Calculated properties

Q: What does r2SCAN+rVV10 give for Tl2BrCl (Pmn21)?
A: The energy of formation is -1.07 eV/atom.

Task: estimate the r2SCAN result for HfTi4MnSb2 (I4/mcm).
Answer: energy of formation -0.38 eV/atom

Task: estimate the r2SCAN result for rhombohedral BaPrNi2O6 (barium praseodymium nickel oxide) (R-3).
Answer: energy of formation -2.15 eV/atom

Task: estimate the r2SCAN+rVV10 result for orthorhombic KNbSe3 (potassium niobium selenide) (Cmc2_1).
Answer: energy of formation -1.09 eV/atom